Simulation summary

According to DFT (r2SCAN), Ge$_{2}$Si$_{5}$C$_{5}$ (space group #8) (P = 8 GPa) (remark: doubtful: the cells may differ in a second way, such as a distortion that only some of them made, so their differences needn't come from the stated change) has an electronic DOS in a window of about ±0.4 eV centered on the Fermi energy of 0.237 states/eV per atom.
According to DFT (PBE), FeCo2CSn (space group P4/mmm) (+0.75% biaxial strain in the (001) plane) has a cell volume per atom of 12 A^3/atom.
According to MACE-MPA-0 (machine-learned potential), K2SbNbO6 (space group Pmm2) has an E$_{form}$ of -2.1 eV per atom.
According to r2SCAN+rVV10, SnWTe4 (space group P-6m2) (+3% biaxial strain in the (0001) plane) has an electronic DOS in a window of about ±0.2 eV centered on the Fermi energy of 0.374 states/eV per atom.
At the DFT (PBE) level, ReTeMoO$_{9}$ (space group #38) (constrained to the CrTeMoO$_{9}$ lattice) (remark: doubtful) shows an electronic DOS in a window of about ±0.4 eV centered on the Fermi energy of 0.186 states/eV per atom.
According to SCAN, H2HgGeO4 (space group Pmc21) (remark: doubtful: it includes the strain energy of another functional's geometry) has an E$_{form}$ of -1.1 eV per atom.
At the DFT (PBEsol) level, AlCu$_{2}$ScO$_{4}$ (space group #12) shows an electron band mass of 0.66 m0.
According to DFT (PBEsol), a sheet of NbSSe (+0.5% biaxial strain in its plane) has an electronic DOS in a window of about ±0.2 eV centered on the Fermi energy of 0.898 states/eV per atom, a ΔE vs. the undeformed cell of 0.562 meV/atom and a mean normal membrane stress (tension positive) of 0.683 N/m.
At the DFT (r2SCAN) level, corundum-type indium sesquioxide shows a ρ$_{calc}$ of 7.188 g/cm^3, an average nearest-neighbor distance of 2.134 angstrom, a lattice parameter a of 5.519 angstrom, a lattice parameter c of 14.59 angstrom and a minimum nearest-neighbour distance for In of 2.134 angstrom. As measured, it has a density of 7.3115 g/cm³ (α, corundum) and a = 5.478, c = 14.51 Å (rhombohedral).
At the DFT (PBEsol) level, Lu4As3P (space group Pm-3m) shows a calculated bandgap energy of 0.0 eV.
At the PET-OMat-S+D3(BJ) (machine-learned potential) level, ZnMgO$_{2}$ (space group #166) (under uniaxial strain of -1.5% in the [0001] direction) shows a ΔE vs. the undeformed cell of 1.827 meV/atom and a uniaxial stress σ (positive in tension) of -3.968 GPa.
According to DFT (PBE), MnFe2 (space group Cmmm) (+1.5% biaxial strain in the (001) plane, other dimensions held) has a net magnetic moment μ of 1.8 Bohr magnetons per atom.
At the DFT (r2SCAN) level, TiScN$_{2}$ (space group #123) (P = 10 GPa) shows a lattice parameter a of 3.053 angstrom, a lattice parameter c of 4.304 angstrom, a ρ$_{calc}$ of 5.003 g/cm^3, an average nearest-neighbor distance of 2.152 angstrom, a shortest Ti–neighbor distance in the first coordination shell of 2.152 angstrom and a longest Ti bond length in the first coordination shell of 2.159 angstrom.
At the MACE-MPA-0 (machine-learned potential) level, Zn$_{2}$CdMg$_{2}$Te$_{5}$ (space group #44) shows a Hill-averaged shear modulus G$_{H}$ of 14.80 GPa, a modulus of elasticity (Hill average) of 39.37 GPa, a ν (Hill average) of 0.330, a longitudinal sound speed in the polycrystalline material of 3.532 km/s, a polycrystalline transverse sound velocity of 1.779 km/s and a θ$_{D}$ from elastic constants of 185.1 K.
At the DFT (PBE) level, MnP-type SnPd shows an electronic DOS in a window of about ±0.2 eV centered on the Fermi energy of 0.243 states/eV per atom.
At the optB88-vdW level, RuSi2 (space group Fm-3m) (on the lattice of CoSi2) (remark: without LO-TO splitting) shows a highest-frequency Γ mode without LO–TO splitting of 376 1/cm.